When the (100) surface of orthorhombic MoNi5 (#65) (film 7.1 angstroms in thickness) is calculated with PBEsol, the WF is 4.9 eV.
We ran M06-SX on B1 cadmium telluride and found that its calculated electronic band gap is 0.0 eV. As measured, CdTe (F-43m) has a band gap of 1.4 eV (p-type electrode).